Computed values

near-interfacial O_i defect in an a-HfO2/a-SiO2 stack, 6.0 Å into the amorphous HfO2 from interface 1, bonded to 2 O at charge +2, bonded to 3 Hf at charge -2 by HISS (remark: one site in one model; the same calculation in HSE06 missed its lab check) → effective correlation energy U (charge +1) 0.11 eV
Si-site La near the boundary between SiO2 and polar-face 4H-SiC, 0.9 Å into the 4H-SiC from interface 2, the C face, (000-1), of 4H-SiC against SiO2, at a site bonded to 4 C by HSE06 (remark: one site in one model; includes a wider rearrangement of the stack; not converged with the cell's size) → effective correlation energy U (charge -1) 1.72 eV